Calculated properties

Within r2SCAN+rVV10, the band of the bend of SiH bonded to three Si (2 modes per cell) at the reacting site before the step Si-H* + HfCl4 → Si-Cl* + HfHCl3 on H-passivated Si(100)-2×1 surface made up of H–Si–Si–H dimers (cell covering 1.2 square nanometres) is found to have an intensity-weighted harmonic frequency ΣI_iω_i/ΣI_i of 619 1/cm and an ω$_{harm}$ (D in place of H) of 458 1/cm. The band of the in-plane vibration of H bonded to three Mo (the higher in wavenumber of 2 such; one mode per cell) at the reacting site before the step Cl* + H* → HCl (earlier: HCl dissociates at a bond to H) on clean (110) surface of molybdenum (cell covering 1.1 square nanometres) was studied in GGA-PBEsol (remark: such values missed their lab check in r2SCAN+rVV10), where its harmonic vibrational frequency equals 910 1/cm. Within HSE06 at r2SCAN's lattice, a complex of O in an interstitial position and an O atom occupying a C lattice site in 4H-SiC (4H polytype, charge +2, Cs symmetry, local vibrational mode: the 2nd highest of 2, in a phonon gap) (remark: its lab check passed, but had no case like this) is found to have a harmonic frequency of 655 1/cm. The band of the rock of CH3 bonded to N (the 2nd highest in wavenumber of 3 such; 3 modes per cell) at the reacting site after the step O-H* + Hf(NMe2)4 → O-Hf(NMe2)3* + HNMe2 on dimerized Ge(100)-(2×1) slab with one Ge–OH and one Ge–H bond per dimer (all Ge–OH on the same side of the row) (cell covering 1.3 square nanometres) was studied in rev-vdW-DF2 (remark: the product may have lower forms), where its intensity-weighted harmonic frequency ΣI_iω_i/ΣI_i equals 1118 1/cm. The band of the O-H stretch of hydrogen-bonded OH bonded to Si (the highest in wavenumber of 3 such; one mode per cell) at the reacting site before the step O-H* + SiMe3Cl → O-SiMe3* + HCl on a-SiO$_2$ with 4.1 surface OH sites per nm² (cell covering 1.5 square nanometres) was studied in rev-vdW-DF2 (remark: such values missed their lab check in r2SCAN+rVV10; one small patch, and a learned potential made the glass), where its harmonic vibrational frequency equals 3518 1/cm. The band of the umbrella of CH3 bonded to N (2 modes per cell) at the reacting site after the step SiMe3(NMe2) → SiMe3* + NMe2* on (0001)-oriented α-Al$_2$O$_3$ with a bare surface (cell covering 1.4 square nanometres) was studied in r2SCAN+rVV10 (remark: such values missed their lab check in r2SCAN+rVV10; the product may have lower forms), where its intensity-weighted harmonic frequency ΣI_iω_i/ΣI_i equals 1434 1/cm and its ω$_{harm}$ (D in place of H) equals 1071 1/cm. Within PBEsol at r2SCAN's lattice, a complex of a S atom occupying an O lattice site and a Be atom occupying a Ga lattice site in β-Ga$_2$O$_3$ (charge +3, at a 6-fold site of Ga and a 4-fold site of O, C1 but nearly Cs symmetry, local vibrational mode: the 2nd highest of 3, an asymmetric O-S-O stretch) (remark: its lab check passed, but had no case like this; the structure may be metastable in r2SCAN) is found to have a harmonic frequency of 877 1/cm. The band of the torsion of OH bonded to Hf (mixed with the bend of OH bonded to Hf; the higher in wavenumber of 2 such; one mode per cell) at the reacting site after the step O-H* + HfI4 → O-HfI3* + HI on hydroxylated monoclinic HfO$_2$($\bar{1}$11) slab carrying 2.3 bridging and 2.3 terminal OH groups per square nanometer (cell covering 1.3 square nanometres) was studied in r2SCAN+rVV10 (remark: such values missed their lab check in r2SCAN+rVV10; the product may have lower forms), where its harmonic vibrational frequency equals 539 1/cm.